We ran rev-vdW-DF2 on adsorbed CH2OH on Mo(321) with preadsorbed C6H6 at 1.2 per nm² (supercell area of 1.67 nm²) and found that its closest C(ads)–Mo(surf) contact is 2.28 Å, its closest O(ads)–Mo(surf) contact is 2.25 Å, its max. C-H bond length (adsorbate) is 1.12 Å, its C-O bond length of the adsorbed species is 1.47 Å and its O-H bond length of the adsorbed species is 1.00 Å.